{"formula": "Zr2Cu2Zn", "sg": "P4/mbm", "case": "In incorporated on the Zn sublattice (In_Zn), 1 in 6", "xc": "GGA-PBEsol", "density of states N(E) averaged over approximately E_F ± 0.4 eV [states/eV per atom]": 0.869}
{"formula": "AgCu8Se6", "sg": "R-3", "case": "Te incorporated on the Se sublattice (Te_Se), 1 in 12", "xc": "r2SCAN meta-GGA", "remark": "doubtful: the cells may differ in a second way, such as a distortion that only some of them made, so their differences needn't come from the stated change", "substitution energy [eV]": 0.11}
{"formula": "MgBeHg6S8", "sg": "F-43m", "xc": "GGA-PBEsol", "volume per atom [A^3/atom]": 23.4}
{"formula": "NbW2Mo", "sg": "Immm", "xc": "HISS", "density of states N(E) averaged over approximately E_F ± 0.4 eV [states/eV per atom]": 0.337}
{"formula": "orthorhombic magnesium silicon nitride", "sg": "Pna2_1", "case": "Sb incorporated on the Mg sublattice (Sb_Mg), 1 in 8", "xc": "TPSS", "remark": "doubtful: it includes the strain energy of another functional's geometry", "substitution energy [eV]": 6.19}
{"formula": "Sr3Pt", "sg": "P312", "case": "Y incorporated on the Sr sublattice (Y_Sr), 1 in 18", "xc": "r2SCAN+SOC", "density of states N(E) averaged over approximately E_F ± 0.4 eV [states/eV per atom]": 0.661}
{"formula": "BaPtN", "sg": "P4_2/mmc", "case": "neutral O in an interstitial position (O_i), 24-atom cell", "xc": "HSE06 hybrid DFT", "density of states N(E) averaged over approximately E_F ± 0.4 eV [states/eV per atom]": 0.264}
{"formula": "ordered Mg0.25Cd0.75S0.25Te0.75 (11-20) surface", "sg": "R3m", "case": "8.9 Å film", "xc": "HSE06 hybrid DFT", "EA [eV]": 3.65}
{"formula": "PoBiBr", "sg": "P3m1", "xc": "DFT-LDA", "m_e* [m_e]": 0.11}
{"formula": "V6RhGa", "sg": "Pm-3", "case": "Au incorporated on the Rh sublattice (Au_Rh), 1 in 4", "xc": "TM", "density of states N(E) averaged over approximately E_F ± 0.4 eV [states/eV per atom]": 1.156}
{"formula": "Mg2Ru2P", "sg": "C2/m", "case": "neutral O in an interstitial position (O_i), 30-atom cell, from the pure elements", "xc": "r2SCAN meta-GGA", "defect formation energy [eV]": -2.30}
{"formula": "VMo3Ga2C2 (11-20) surface", "sg": "P3m1", "case": "7.5 Å film", "xc": "HSE06 hybrid DFT", "theoretical band-gap energy [eV]": 0.00}
{"formula": "MnNiN2", "sg": "I-42d", "xc": "GGA-PBEsol", "remark": "without LO-TO splitting", "highest Γ-point phonon frequency [cm-1]": 703}
{"formula": "CoPd3Si4", "sg": "Pm", "case": "Au incorporated on the Co sublattice (Au_Co), 1 in 4", "xc": "DFT-LDA", "density of states N(E) averaged over approximately E_F ± 0.4 eV [states/eV per atom]": 0.288}
{"formula": "AlB2-type zirconium diboride", "xc": "r2SCAN meta-GGA", "density of states N(E) averaged over approximately E_F ± 0.4 eV [states/eV per atom]": 0.089}
{"formula": "La3RhAg2In3", "sg": "P31m", "case": "Zn incorporated on the In sublattice (Zn_In), 1 in 9", "xc": "GGA-PBEsol", "density of states N(E) averaged over approximately E_F ± 0.4 eV [states/eV per atom]": 0.867}
{"formula": "potassium orthostannate", "sg": "P-1", "case": "Na incorporated on the K sublattice (Na_K) (site 4 of 4), 1 in 16", "xc": "HSE06 hybrid DFT", "theoretical maximum bandgap in the neighbourhood of the Fermi energy [eV]": 3.961, "theoretical energy gap between occupied and unoccupied states [eV]": 3.961}
{"formula": "Sc2C3N6", "sg": "C2/m", "xc": "GLLB-SC", "m_e* [m_e]": 1.00}
{"formula": "Ba2ZrGeO6", "sg": "Fm-3m", "case": "neutral Cu in an interstitial position (Cu_i), 40-atom cell", "xc": "HSE06 hybrid DFT", "remark": "doubtful", "total magnetic moment per cell [Bohr magnetons]": 0.000, "largest local spin magnetic moment μ_spin [Bohr magnetons]": 0.000}
{"formula": "Al3B5N5P3", "sg": "Cm", "case": "2D form, 2 layers", "xc": "r2SCAN+D3(BJ)", "m_h* (harmonic average over directions) [m_e]": 0.308}
{"formula": "Y5Cu4Ga", "sg": "P4/mmm", "xc": "HSE12s", "density of states N(E) averaged over approximately E_F ± 0.2 eV [states/eV per atom]": 0.522}
{"formula": "MgLa2Ni3Sb4", "sg": "P-4m2", "case": "neutral Ni vacancy (V_Ni) (5-fold site), 30-atom cell", "xc": "r2SCAN+rVV10", "density of states N(E) averaged over approximately E_F ± 0.4 eV [states/eV per atom]": 0.374}
{"formula": "NaCaP (110) surface", "sg": "F-43m", "case": "4.7 Å film", "xc": "HSE06 hybrid DFT", "theoretical smallest valence-to-conduction band gap at the same k-point [eV]": 2.032}
{"formula": "Al2B4N5P", "sg": "R3", "case": "2D form, 2 layers", "xc": "GW (G0W0@r2SCAN)", "theoretical band-gap energy [eV]": 2.84}
{"formula": "Au4In4Bi3Sb", "sg": "Cm", "xc": "GGA-PBEsol", "density of states N(E) averaged over approximately E_F ± 0.4 eV [states/eV per atom]": 0.420}
{"formula": "Mn2IrRhCo2Al2", "sg": "P-4m2", "case": "In incorporated on the Ir sublattice (In_Ir), 1 in 4", "xc": "GGA-PBEsol", "density of states N(E) averaged over approximately E_F ± 0.4 eV [states/eV per atom]": 0.567, "near-E_F spin polarization [%]": 60.50, "total magnetic moment per cell [Bohr magnetons]": 32.27, "largest local spin magnetic moment μ_spin [Bohr magnetons]": 3.007}
{"formula": "Sr3Cr2O8 (100) surface", "sg": "C2", "case": "8.6 Å film", "xc": "PBEsol+DMFT", "theoretical band-gap energy [eV]": 0.87}
{"formula": "SrPd2GaSi", "sg": "P4/nmm", "xc": "GGA-PBEsol", "formation energy [eV/atom]": -0.77}
{"formula": "KLi2As", "sg": "Pmmn", "xc": "AM05", "volume per atom [A^3/atom]": 23.4}
{"formula": "HfTaSe2Te2", "sg": "Cm", "case": "sheet, 3 layers", "xc": "r2SCAN+D3(BJ)", "energy of cleavage [J/m^2]": 0.44}
{"formula": "CrGe2 (001) surface", "sg": "Pnma", "case": "16.3 Å film", "xc": "DFT-LDA", "net spin moment [Bohr magnetons per atom]": 0.23}
{"formula": "MgZrPtPd", "sg": "F-43m", "xc": "optB86b-vdW", "density of states N(E) averaged over approximately E_F ± 0.4 eV [states/eV per atom]": 0.616}